DFT results

Q: What does vdW-DF3-opt1 give for ZnSnP2 (P-4m2) (+2% biaxial strain in the (001) plane, other dimensions held)?
A: The strain energy is 8.756 meV atom⁻¹ and the avg. in-plane stress (+ = tension) is 3.013 GPa.

Task: estimate the PET-OMat-S (machine-learned potential) result for rhombohedral InAl3P2Sb2 (R3m, #160) (remark: without LO-TO splitting).
Answer: highest optical phonon frequency at Γ 418 cm⁻¹

Q: What does GGA-PBEsol give for trigonal LiCaScF6 (P3, #143)?
A: The B0 is 93 GPa.

Q: What does PET-OMat-S (machine-learned potential) give for L12 Pt3Sn (-2% biaxial strain in the (001) plane) (remark: without LO-TO splitting)?
A: The highest optical phonon frequency at Γ is 177 cm⁻¹.

Q: What does HSE give for monoclinic CsNaIn2Br4 (P2/m, #10)?
A: The theoretical Eg^dir is 2.919 eV, the hole conductivity effective mass (directional harmonic mean) is 1.074 mₑ, the shear modulus (VRH average) is 5.42 GPa, the Young's modulus E in the Hill approximation is 14.34 GPa, the Poisson's ratio (Voigt–Reuss–Hill average) is 0.324 and the longitudinal sound velocity vl (polycrystalline) is 2.346 km s⁻¹.

Q: What does HSE give for trigonal MgLaIr2Ge2 (P-3m1, #164)?
A: The theoretical energy band gap is 0.00 eV.

Q: What does MS-B86bl give for rhombohedral CSbO3 (R-3m, #166)?
A: The theoretical energy band gap is 1.98 eV.

Q: What does WC+SOC give for tetragonal Fe4HfSi3 (P4/mmm, #123) (-2% biaxial strain in the (001) plane) (remark: doubtful: the average over energy may be far from the value at the Fermi level itself, and can even change the other way)?
A: The N(E) within ~0.2 eV of EF is 0.332 states/eV per atom.